Computed values

Q: What does GGA-PBEsol give for Ir₂CoCr₁₃ [P4/mmm] (remark: doubtful)?
A: The net magnetic moment μ is 0.4 Bohr magnetons per atom.

Q: What does GGA-PBEsol give for SbScO3 [R3m]?
A: The harmonic mean of the directional hole effective masses is 1.667 m_0.

Q: What does OFR2 give for PtNi₂Co₂Fe [Amm2] (Amm2-type order, 71% pairs of dissimilar atoms) (remark: doubtful: it includes the strain energy of another functional's geometry)?
A: The total energy with respect to the Cm-ordered phase is -0.527 meV/atom.

Task: estimate the r²SCAN result for D019 SnFe₃.
Answer: formation energy per atom 0.1 eV per atom

Task: estimate the MACE-MPA-0 (machine-learned potential) result for Ca3ZnTaNbO9 [P3m1].
Answer: formation energy per atom -2.8 eV per atom

Task: estimate the SevenNet-l3i5 (machine-learned potential) result for Ni₄Co₅WNb₂ [Pmm2].
Answer: GH 68.61 GPa, Young's modulus (Voigt–Reuss–Hill average) 186.9 GPa, Poisson's ratio (Voigt–Reuss–Hill average) 0.362, polycrystalline longitudinal elastic wave velocity vl 5.570 km/s, vt (polycrystal) 2.590 km/s and Debye temperature (elastic) 377.6 K

Q: What does PBEsol+DMFT give for Zn2Co [C2/m]?
A: The largest lasting magnetic moment of any d shell in the paramagnetic regime is 0.208 μ_B, the largest instantaneous d-shell magnetic moment is 1.331 μ_B and the quasi-particle mass in units of the bare band mass is 1.468.

Task: estimate the SevenNet-0 (machine-learned potential) result for RuCo₃Ni₂Si₄ [C2/m].
Answer: mean atomic volume 12 A^3/atom